Computed values

compound	space group	system	functional	result	measured
Zr3MoC4	R-3m	-	rev-vdW-DF2	density of states N(E) averaged over approximately EF ± 0.4 eV 0.275 states/eV per atom	-
orthorhombic calcium hydride	-	-	PET-OMat-S (machine-learned potential)	E_form -0.58 eV/atom	formation enthalpy = -181.5 kJ/mol (single crystal, 298 K)
monoclinic Al₂Si₂O₇(001)	C2/c	13.2 Å film	PBE0@PBE	calculated Eg^dir 7.187 eV	-
orthorhombic TiSi (titanium monosilicide)	Cmmm	(010) slab, 8.4 Å film	PBE	calculated bandgap energy 0.00 eV	bulk TiSi (Pnma): band gap = 0 eV (metallic, no gap)